When LiCoC$_2$O$_6$ (space group R$\bar{3}$) is calculated with HSE06, the C33 is 119.6 GPa, the C44 is 28.06 GPa, the isotropic Poisson ratio (VRH) is 0.226, the aggregate compressional wave velocity V$_P$ is 6.888 km s⁻¹, the transverse wave speed c$_T$ in a polycrystalline solid is 4.098 km s⁻¹ and the Debye temperature from elastic constants is 660.0 K.
We ran PBEsol on In$_3$GaP$_4$ (space group I$\bar{4}$2m) and found that its C33 is 102.2 GPa, its C44 is 47.89 GPa, its isotropic Poisson ratio (VRH) is 0.280, its Vickers hardness predicted by an empirical model is 5.481 GPa, its aggregate compressional wave velocity V$_P$ is 5.051 km s⁻¹ and its transverse wave speed c$_T$ in a polycrystalline solid is 2.790 km s⁻¹.
We ran r2SCAN on W$_3$Si$_2$ (space group P4/mbm) and found that its C33 is 350.2 GPa, its C44 is 169.6 GPa, its isotropic Poisson ratio (VRH) is 0.338, its aggregate compressional wave velocity V$_P$ is 5.330 km s⁻¹, its transverse wave speed c$_T$ in a polycrystalline solid is 2.636 km s⁻¹ and its Debye temperature from elastic constants is 363.2 K.
When Pt$_2$Mg$_3$ (space group P$\bar{3}$m1) is calculated with AM05, the C33 is 184.1 GPa, the C44 is 38.68 GPa, the isotropic Poisson ratio (VRH) is 0.309, the aggregate compressional wave velocity V$_P$ is 4.201 km s⁻¹, the transverse wave speed c$_T$ in a polycrystalline solid is 2.209 km s⁻¹ and the Debye temperature from elastic constants is 278.9 K.
We ran PBEsol on Ni$_5$PbAs (space group P4/mmm) and found that its C33 is 223.2 GPa, its C44 is 53.60 GPa, its isotropic Poisson ratio (VRH) is 0.380, its aggregate compressional wave velocity V$_P$ is 4.718 km s⁻¹, its transverse wave speed c$_T$ in a polycrystalline solid is 2.073 km s⁻¹ and its Debye temperature from elastic constants is 295.8 K.
When CsGeBiCl6 (space group P312) is calculated with HSE06, the C33 is 12.45 GPa, the C44 is 4.89 GPa, the isotropic Poisson ratio (VRH) is 0.410, the aggregate compressional wave velocity V$_P$ is 2.240 km s⁻¹, the transverse wave speed c$_T$ in a polycrystalline solid is 0.875 km s⁻¹ and the Debye temperature from elastic constants is 88.43 K.
We ran HSE06 on Ba5Sb2OTe (space group P4/mmm) and found that its C33 is 59.96 GPa, its C44 is 15.74 GPa, its isotropic Poisson ratio (VRH) is 0.257, its aggregate compressional wave velocity V$_P$ is 3.443 km s⁻¹, its transverse wave speed c$_T$ in a polycrystalline solid is 1.969 km s⁻¹ and its Debye temperature from elastic constants is 192.9 K.
When LiZn$_2$AlSe$_4$ (space group I$\bar{4}$) is calculated with r2SCAN, the C33 is 76.12 GPa, the C44 is 33.35 GPa, the isotropic Poisson ratio (VRH) is 0.297, the aggregate compressional wave velocity V$_P$ is 4.465 km s⁻¹, the transverse wave speed c$_T$ in a polycrystalline solid is 2.401 km s⁻¹ and the Debye temperature from elastic constants is 281.7 K.
When LaRuOsSi$_2$ (space group I$\bar{4}$m2) is calculated with PBEsol, the C33 is 193.0 GPa, the C44 is 80.21 GPa, the isotropic Poisson ratio (VRH) is 0.262, the aggregate compressional wave velocity V$_P$ is 5.214 km s⁻¹, the transverse wave speed c$_T$ in a polycrystalline solid is 2.963 km s⁻¹ and the Debye temperature from elastic constants is 378.2 K.
When CaPd$_3$Si$_2$ (space group P6/mmm) is calculated with PBEsol, the C33 is 274.9 GPa, the C44 is 62.90 GPa, the isotropic Poisson ratio (VRH) is 0.317, the aggregate compressional wave velocity V$_P$ is 5.511 km s⁻¹, the transverse wave speed c$_T$ in a polycrystalline solid is 2.856 km s⁻¹ and the Debye temperature from elastic constants is 372.1 K.
We ran r2SCAN on SrNbB$_4$ (space group P6/mmm) and found that its C33 is 360.4 GPa, its C44 is 151.4 GPa, its isotropic Poisson ratio (VRH) is 0.137, its aggregate compressional wave velocity V$_P$ is 8.598 km s⁻¹, its transverse wave speed c$_T$ in a polycrystalline solid is 5.576 km s⁻¹ and its Debye temperature from elastic constants is 814.2 K.
When Ti2WB2 (space group P4/mbm) is calculated with PBEsol, the C33 is 421.1 GPa, the C44 is 188.3 GPa, the isotropic Poisson ratio (VRH) is 0.206, the aggregate compressional wave velocity V$_P$ is 7.377 km s⁻¹, the transverse wave speed c$_T$ in a polycrystalline solid is 4.489 km s⁻¹ and the Debye temperature from elastic constants is 658.5 K.
We ran rev-vdW-DF2 on Nb$_2$SSe$_3$ (space group P3m1) and found that its C33 is 49.91 GPa, its C44 is 4.19 GPa and its isotropic Poisson ratio (VRH) is 0.319.
When Nb2NiAl3 (space group R-3m) is calculated with PBEsol, the C33 is 317.5 GPa, the C44 is 110.3 GPa, the isotropic Poisson ratio (VRH) is 0.227, the aggregate compressional wave velocity V$_P$ is 7.194 km s⁻¹, the transverse wave speed c$_T$ in a polycrystalline solid is 4.277 km s⁻¹ and the Debye temperature from elastic constants is 576.5 K.
We ran PBEsol on V2MoSi2 (space group P4/mbm) and found that its C33 is 281.5 GPa, its C44 is 137.1 GPa, its isotropic Poisson ratio (VRH) is 0.266, its aggregate compressional wave velocity V$_P$ is 7.632 km s⁻¹, its transverse wave speed c$_T$ in a polycrystalline solid is 4.307 km s⁻¹ and its Debye temperature from elastic constants is 603.0 K.
We ran HSE12s on CoWAs$_2$ (space group P6$_3$/mmc) and found that its C33 is 276.6 GPa, its C44 is 165.4 GPa, its isotropic Poisson ratio (VRH) is 0.255, its aggregate compressional wave velocity V$_P$ is 5.469 km s⁻¹, its transverse wave speed c$_T$ in a polycrystalline solid is 3.135 km s⁻¹ and its Debye temperature from elastic constants is 424.1 K.